First-principles data

Task: estimate the r2SCAN result for the point defect Co_{V}⁰ in AuCo2V2 [P4/mbm] (30-atom supercell) (remark: doubtful: the cells may be in different spin or electronic states, so their differences needn't come from the stated change).
Answer: electronic DOS in a window of about ±0.4 eV centered on the Fermi energy 0.782 states/eV per atom, spin polarization near EF -7.74 %, total spin magnetic moment of the cell 1.752 μB and highest spin moment of any atom 1.868 μB

Q: What does BEEF-vdW give for the point defect P_{S} in InCu2BS4 [I-4] (substituted fraction x = 1/20)?
A: The total spin magnetic moment of the cell is 0.938 μB and the highest spin moment of any atom is 0.143 μB.

Task: estimate the PET-OMat-S (machine-learned potential) result for GaAuPd2Sc4 [R-3m].
Answer: average volume per atom 18.9 Å^3/atom

Q: What does AM05 give for Zr3Nb3GeSi2 [P-62m]?
A: The calculated electronic band gap is 0.00 eV.

Q: What does HSE12 give for a (100) film of SrMnSi (about 10 Å thick (on the ordered crystal's own axes), with Ca for the outermost Sr) (remark: doubtful)?
A: The workfunction is 3.35 eV.

Q: What does PBEsol give for the point defect V_{C}⁰ (next to 5 Hf and 1 Nb) in NbHf3C4 [Cmmm] (32-atom cell, chemical potentials of the pure elements)?
A: The E_f is 1.20 eV.

Task: estimate the HISS result for the point defect V_{Ga}⁰ (site 2 of 3) in Ga8PtY2 [P4/mmm] (33-atom supercell).
Answer: electronic DOS in a window of about ±0.4 eV centered on the Fermi energy 0.282 states/eV per atom

Task: estimate the r²SCAN+rVV10 result for a Rb2Te5(001) slab [C2/m] (slab thickness = 15.3 Å).
Answer: electron affinity 2.86 eV

Task: estimate the MS-B86bl result for the point defect Ru_{V} in VO2(R) (doped with 25% ruthenium) (remark: doubtful).
Answer: electronic DOS in a window of about ±0.4 eV centered on the Fermi energy 0.452 states/eV per atom, spin polarization near EF 79.70 %, total spin magnetic moment of the cell 1.008 μB and highest spin moment of any atom 1.008 μB

Q: What does PBEsol give for the point defect Ti_{Sc} in In4Sc4Y5 [P-1] (substituted fraction x = 1/8)?
A: The substitutional energy is 0.55 eV.

Q: What does PBEsol give for a Bi2UO6(11-20) slab [P-3m1] (slab thickness = 7.8 Å)?
A: The electron affinity is 3.85 eV.

Task: estimate the mBEEF result for a 2D slab of Ga3In3SeTe5 [Cm] (1-layer) (remark: doubtful).
Answer: ionization energy 5.48 eV